## Ca₃AsBr₃ (Pm3̄m)
r2SCAN results
incompressibility: 38 GPa

## SnMgO2 (P21/m), -1.5% biaxial strain in the (001) plane
PBEsol results
cell length a: 4.905 Å
cell parameter along the b axis: 3.463 Å
c lattice constant: 7.519 Å
density: 4.666 g/cm³
mean nearest-neighbour distance: 2.035 Å
shortest center-to-vertex distance in the Sn coordination polyhedron: 2.132 Å

## MgZnO2 (R-3m)
vdW-DF-cx results
energy per atom referenced to the Fmm2 structure: -92.97 meV per atom

## Sn₃GeO₈ (R3̄)
rigid-ion Morse (force field) results
second-order elastic constant C44: 114.3 GPa
polycrystalline Poisson's ratio ν (Hill average): 0.277
polycrystalline longitudinal elastic wave velocity vl: 7.524 km/s
vt (polycrystal): 4.179 km/s
Debye temperature (elastic): 632.2 K

## Ca2ZrTiO6 (P4/mmm)
HSEsol results
theoretical Eg: 3.04 eV

## LaMn₂Ge₂ (I4/mmm), FM state
revPBE results
remark: doubtful: it includes the strain energy of another functional's geometry
ΔHf: -0.42 eV/atom

## zirconium tetrachloride (ZrCl₄) (P2/c), applied [010]–[001] shear of +2.25%
PET-OMAD-S+D3(BJ) (machine-learned potential) results
strain-induced change in total energy: 0.473 meV per atom
shear stress τ: 0.260 GPa

## cubic cesium lead chloride (Pm3̄m), ε_biax = -1.6% in the (001) plane
PBE results
remark: without LO-TO splitting
top zone-centre optical mode: 147 cm^-1

## palladium disulfide (PdS₂) (P6₃/mmc)
optB86b-vdW results
remark: doubtful: it includes the strain energy of another functional's geometry
energy per atom referenced to the Pbca structure: 360.6 meV per atom

## TlI (Fm-3m)
r2SCAN+rVV10 results
ΔHf: -0.91 eV/atom
expt.: TlI (Cmcm): formation enthalpy -123.8 kJ/mol (298 K)

## Cd₄SeTe₃ (Cm), ε_biax = -2.4% in the (100) plane
r2SCAN results
me*: 0.10 mₑ

## VMoTe4 (P-6m2), on the lattice of WMoTe4
rev-vdW-DF2 results
mean nearest-neighbour distance: 2.715 Å
mean V-site bond distance (CN = 6): 2.697 Å

## Ge₂BiSbTe₅ (P3m1), keeping the Ge₂VSbTe₅ lattice
rev-vdW-DF2 results
mean nearest-neighbour distance: 2.945 Å
mean Bi-site bond distance (CN = 6): 3.102 Å

## SbGaNAs (P3m1)
r2SCAN results
theoretical Eg: 0.00 eV

## MgAg (Cmcm)
TPSS results
D(E) averaged from about 0.2 eV below to about 0.2 eV above EF: 0.302 states/eV per atom
mean Fermi velocity ⟨vF⟩: 11.63 10⁵ m/s

## Mn₃S₄ (Fd3̄m)
PBE results
remark: not the ground state
D(E) averaged from about 0.4 eV below to about 0.4 eV above EF: 0.781 states/eV per atom
spin polarization around the Fermi energy: 8.03 %
largest atomic spin magnetic moment: 4.021 μ_B

## Al3Ga3N4As2 (P3m1)
LDA results
D(E) averaged from about 0.4 eV below to about 0.4 eV above EF: 0.138 states/eV per atom

## bismuth selenochloride (BiSeCl) (Pnma)
PET-OMAD-S (machine-learned potential) results
volume: 27.8 A^3/atom

## Hf₂Si₄C₅ (R3̄m), keeping the Ta₂Si₄C₅ lattice
rVV10 results
D(E) averaged from about 0.4 eV below to about 0.4 eV above EF: 0.192 states/eV per atom

## RuCo₃GeSi₃ (R3), under 7.5 GPa pressure
PBE results
D(E) averaged from about 0.2 eV below to about 0.2 eV above EF: 0.514 states/eV per atom
spin polarization around the Fermi energy: -58.11 %
largest atomic spin magnetic moment: 0.314 μ_B

## Al4TeSeS2 (P3m1), on the lattice of Ga4TeSeS2
PBE+D3(BJ) results
theoretical Eg: 0.48 eV

## In4GaAl3N8 (Cm), -0.5% biaxial strain in the (001) plane
PBE results
maximum first-shell Ga–neighbour separation r_max: 2.121 Å
lattice strain perpendicular to the (001) planes: 0.386 %

## WMoSe₄ (Pmmn), uniaxial [010] strain of +1%, laterally clamped
GFN1-xTB (tight binding) results
strain-induced change in total energy: 0.428 meV per atom
σ (uniaxial, tension positive): 0.698 GPa

## PbSe (F-43m)
LDA (VWN) results
theoretical Eg: 0.47 eV
expt.: PbSe (Fm-3m): band gap 0.28 eV (300 K, direct)

## Zr₃HfO₈ (Amm2), -2% [100] uniaxial strain
SevenNet-0 (machine-learned potential) results
strain-induced change in total energy: 2.869 meV per atom
σ (uniaxial, tension positive): -3.981 GPa

## HfZr₄AlN₆ (Pm)
MACE-MPA-0 (machine-learned potential) results
incompressibility: 241 GPa

## SrZrCO (P3m1)
SCAN results
remark: doubtful: it includes the strain energy of another functional's geometry
ΔHf: -1.65 eV/atom

## BaSrPt₂O₆ (P6̄m2)
MACE-MPA-0+D3(BJ) (machine-learned potential) results
lowest ω_opt(Γ) (< 0 if imaginary): -65.96 cm^-1

## SnSiO₄ (Cmmm)
LDA results
volume: 9.7 A^3/atom

## Sn₃PbO₄, sheet, uniaxially strained in-plane by +1.6%, normal to a shortest lattice vector, remaining dimensions unchanged
PBE results
theoretical Eg: 2.81 eV

## WMoS₂Se₂ (P3m1), ε_biax = -1.2% in the (0001) plane
PBE+D3(BJ) results
volume: 18.2 A^3/atom

## In₂GaP₃ (P3m1), ε_biax = +1.5% in the (0001) plane
GW (G0W0 from PBE) results
theoretical minimum direct band gap: 1.067 eV